Calculated properties

| formula | symmetry | system | functional | remark | result |
|---|---|---|---|---|---|
| GaAlSb2 | Cm | - | RPBE+D3 | - | hole effective mass (harmonic mean over directions) 0.107 m_0 |
| Cs2SnBrClI4 | I4mm | - | r2SCAN+D3(BJ) | doubtful | hole effective mass (harmonic mean over directions) 0.778 m_0 |
| TiSiC₂ | P6₃mc | - | DFT-PBEsol | - | hole effective mass (harmonic mean over directions) 0.708 m_0 |
| HfZrSe₄ | - | nanosheet, uniaxial ΔL/L0 = -1.2% along the in-plane direction orthogonal to a shortest lattice vector | DFT-PBEsol | doubtful: the gap is so narrow that the bands may be inverted | hole effective mass (harmonic mean over directions) 0.154 m_0 |
| MgZn5O6 | R3 | -3% biaxial strain in the (10-10) plane | DFT-PBEsol | - | hole effective mass (harmonic mean over directions) 0.584 m_0; strain-induced change in total energy 11.20 meV/atom; half-trace of the in-plane stress tensor (compression negative) -4.622 GPa |
| YScInN₃ | C2/m | under 12 GPa | WC | - | hole effective mass (harmonic mean over directions) 0.564 m_0 |
| LiMgP | P4/nmm | - | BLYP | - | hole effective mass (harmonic mean over directions) 0.611 m_0 |
| ScInSi₂O₇ | C2 | - | DFT-PBEsol | - | hole effective mass (harmonic mean over directions) 2.250 m_0 |